We ran r²SCAN+U+rVV10 on Pb2MnNbO6 in Cm and found that its formation energy per atom is -2.10 eV atom⁻¹.
We ran r²SCAN+rVV10 on trigonal Ne2MoS2 in #164 and found that its formation energy per atom is -0.61 eV atom⁻¹.
We ran r2SCAN on TaBO4 in I41/a and found that its formation energy per atom is -2.72 eV atom⁻¹.
We ran r2SCAN on orthorhombic U2As in #62 and found that its formation energy per atom is -0.50 eV atom⁻¹.
We ran r2SCAN on trigonal MgCoNi in #156 and found that its formation energy per atom is -0.06 eV atom⁻¹.
When tetragonal CoRuP in #129 is calculated with r²SCAN+rVV10, the formation energy per atom is -0.35 eV atom⁻¹.
We ran rev-vdW-DF2 on monoclinic PaTe3 in #11 and found that its formation energy per atom is -0.74 eV atom⁻¹.
When monoclinic DyMg4 in #11 (spin polarization neglected) is calculated with PBE, the formation energy per atom is -0.05 eV atom⁻¹.
When hexagonal SmHS in #194 is calculated with r2SCAN, the formation energy per atom is -1.78 eV atom⁻¹.
When orthorhombic Ba2Fe2O5 in #53 is calculated with r²SCAN+rVV10, the formation energy per atom is -2.35 eV atom⁻¹.
We ran r²SCAN+rVV10 on monoclinic Rb2AsS3 in #12 and found that its formation energy per atom is -0.93 eV atom⁻¹.
We ran r2SCAN on monoclinic Cs3YO3 in #12 and found that its formation energy per atom is -2.10 eV atom⁻¹.
When tetragonal Sc2Rh2Ge in #139 is calculated with r2SCAN, the formation energy per atom is -0.41 eV atom⁻¹.
We ran r²SCAN+rVV10 on (H3O)KSO4 in P21/c and found that its formation energy per atom is -1.50 eV atom⁻¹.
We ran r2SCAN on trigonal LuCu3Se3 in #162 and found that its formation energy per atom is -0.82 eV atom⁻¹.
We ran PBE on orthorhombic MnCl3 in #70 and found that its formation energy per atom is -1.01 eV atom⁻¹.
When tetragonal NaBe4P3 in #123 is calculated with r²SCAN+rVV10, the formation energy per atom is -0.41 eV atom⁻¹.
We ran r²SCAN0 on rhombohedral Cs2NaAl3F12 in #166 and found that its formation energy per atom is -3.77 eV atom⁻¹.
When rhombohedral ZnNiCo3O8 in #166 is calculated with r²SCAN+U, the formation energy per atom is -1.05 eV atom⁻¹.
We ran r²SCAN+rVV10 on monoclinic VS2Br2 in #12 and found that its formation energy per atom is -0.81 eV atom⁻¹.
When Mn2WF7 in P-1 is calculated with r²SCAN+U, the formation energy per atom is -2.70 eV atom⁻¹.
We ran r2SCAN on Cs2Mg(TeO3)2 in R-3m and found that its formation energy per atom is -1.71 eV atom⁻¹.
We ran r²SCAN+U on orthorhombic Cs4Ti3F12 in #71 and found that its formation energy per atom is -3.36 eV atom⁻¹.
We ran PBEsol on CaGeOsO5 in C2/c and found that its formation energy per atom is -1.81 eV atom⁻¹.